Calculated properties

SevenNet-l3i5+D3(BJ) (machine-learned potential) gives Cd₂MgCl₆ (space group #12) a lowest optical phonon frequency at Γ (imaginary shown as negative) of 36.82 cm-1. MACE-MPA-0 (machine-learned potential) predicts that AuFeSr₂O₆ (space group #148) (remark: not the ground state) has a lowest optical phonon frequency at Γ (imaginary shown as negative) of 36.25 cm-1. PET-MAD-S 1.6 (machine-learned potential) gives Mo₅Nb₂Ta (space group #139) a lowest optical phonon frequency at Γ (imaginary shown as negative) of 111.9 cm-1. DFT-PBEsol gives AgMoZr₆ (space group #12) (remark: doubtful: it relaxed to a cell whose proportions differ from the given one's by over 8%) a lowest optical phonon frequency at Γ (imaginary shown as negative) of 101.5 cm-1.